Simulation summary

Within HSE06-D3(BJ)//r2SCAN+rVV10, the etch step (*O)3SiF + HF(g) + HF(g) → (*O)2SiF2 + *OH + HF(g) (HF breaking the Si-O back bond, with a second HF as the proton's relay) on α-cristobalite SiO$_2$(101) with 4.9 Q3 silanols per nm² (1.63 nm² cell) (remark: not checked against measurements) is found to have a co-adsorption energy of both molecules before reaction (negative if bound) of -1.22 eV, an energy of reaction between the separated reactants and the separated products of 0.23 eV, a best-site net reaction energy including product desorption, relative to the separated reactants of -0.32 eV and an energy change from the separated reactants to the products as adsorbed, desorption not included of -0.13 eV.